Calculated properties

formula & space group & theory & atomic volume [Å3/atom] \\
\hline
YRh$_{3}$As$_{2}$ & Pmmn & r2SCAN & 16.7 \\